Calculated properties

Pt3Pd3GeSi2 (P3), V_{Pt}[0], calculated in a cell of 27 atoms
functional: r2SCAN
mean outward shift of the defect site's first shell of neighbours: -0.017 Å
largest shift of a host atom: 0.269 Å

HfTiTa2Si2 (Fmm2)
functional: PBEsol
volume: 16.8 Å³/atom

RuPd2NiGe2 (P42/nmc)
functional: PBEsol
volume: 14.1 Å³/atom

NiTeO4 (Imma)
functional: PBEsol
remark: not the ground state
largest spin moment on one atom: 1.528 μB

GaAl4N5 (I-4), (100) surface, slab thickness = 10.4 Å
functional: HSE06
mean distance to the nearest neighbour: 1.862 Å
distance between the film's outermost nuclei: 9.889 Å
shortest distance between two atoms: 1.812 Å

V5S8 (C2/m)
functional: r2SCAN+D3(BJ)
theoretical gap between filled and empty levels: 0.000 eV

Sc2PTe2 (R-3m), free-standing 2D crystal, thickness of 3 layers
functional: HSE06+D3(BJ)
theoretical band gap: 0.00 eV

Ag12InAu3 (Im-3m)
functional: PET-OMat-S (machine-learned potential)
bulk modulus: 97 GPa